Simulation summary

| crystal | symmetry | functional | remark | ΔH_f [eV atom⁻¹] |
|---|---|---|---|---|
| Cs3Bi3Te2SSe3 | Cm | r2SCAN+D3(BJ)-ATM | doubtful: it includes the strain energy of another functional's geometry | -0.8 |
| monoclinic RbVOBr4 | #5 | r²SCAN | - | -1.6 |
| tetragonal CuPd5As | #123 | SevenNet-0 (machine-learned potential) | - | -0.3 |
| tetragonal Ti3RhZn2 | #99 | vdW-DF3-opt1 | - | -0.4 |
| AgRhS2 | P-3m1 | RPA@r2SCAN | - | -0.4 |
| Sn4Se7S | Cm | r²SCAN | doubtful: it includes the strain energy of another functional's geometry | -0.4 |
| tetragonal InHfSb | #129 | HSE06 | - | -0.3 |
| rhombohedral ordered HgS0.6Se0.2Te0.2 | #160 | PET-OMat-S (machine-learned potential) | - | -0.1 |
| CoMgSb | F-43m | HSE06 | - | 0.0 |
| tetragonal Cr6ZnSi | #123 | rMS-RPBEl | doubtful | 0.0 |
| orthorhombic La2Al3Sn | #25 | r²SCAN | - | -0.6 |
| tetragonal Zr5NbAu2 | #115 | PBEsol | - | -0.4 |